Simulation summary

| compound | space group | system | measured | method | remark | result |
|---|---|---|---|---|---|---|
| AlB2-type ScB₂ | - | - | - | DFT-PBEsol | without LO-TO splitting | maximum zone-center phonon frequency (no LO-TO splitting) 768 cm⁻¹ |
| delafossite AgInO2 | R-3m | - | - | DFT-PBEsol | - | lowest zone-centre optic mode frequency (negative when imaginary) 84.17 cm⁻¹; lattice thermal conductivity perpendicular to the c axis at 300 K 15.18 W m-1 K-1 |
| SrIr₂ | Fd3̄m, No. 227 | - | a = 7.7 Å (C15) | DFT-PBEsol | - | a-axis length 7.648 Å; crystal density 14.02 g cm⁻³; average nearest-neighbor distance 2.859 Å |
| HfAu2Ga | Fm-3m | - | - | DFT (LDA) | - | calculated energy band gap 0.00 eV |
| WVN₂ | P6̄m2, No. 187 | - | - | DFT-PBEsol | without LO-TO splitting | maximum zone-center phonon frequency (no LO-TO splitting) 634 cm⁻¹ |
| VAlNAs | P3m1, No. 156 | - | - | PW91 | - | magnetic moment 0.50 μB per atom |
| GaB₂N₂P | I4̄m2, No. 119 | (001) plane strained biaxially by +3.6% | - | DFT-PBEsol | - | calculated smallest valence-to-conduction band gap at the same k-point 0.914 eV |
| hexagonal WC | P6̄m2, No. 187 | (101̄0) plane strained biaxially by +1.5% | - | CHGNet 0.3.0 (machine-learned potential) | - | lowest zone-centre optic mode frequency (negative when imaginary) 314.7 cm⁻¹ |
| rutile SnO₂ | P4₂/mnm, No. 136 | - | band gap = 3.7 eV (n-type) | PBE0@PBE | - | calculated smallest valence-to-conduction band gap at the same k-point 3.435 eV |
| LiF | Fm-3m | - | band gap = 14.0 eV (rock-salt, approximate) | PBE+D3 | - | calculated energy band gap 9.22 eV |
| PtCu | P63/mmc | - | - | DFT-PBEsol | - | E_f 0.37 eV atom⁻¹ |
| Si₂GeSn | P4̄m2, No. 115 | -1.5% (001) biaxial strain, out-of-plane dimension fixed | - | DFT-PBEsol | - | strain energy 5.657 meV atom⁻¹; half-trace of the in-plane stress tensor (compression negative) -2.609 GPa |